{"formula": "Cs₃Tl₂I₇", "sg": "I4/mmm", "xc": "r2SCAN meta-GGA", "bulk modulus B0 [GPa]": 13}
{"formula": "BaRh₂Ge₄S₆", "sg": "Pbca", "xc": "r2SCAN meta-GGA", "bulk modulus B0 [GPa]": 80}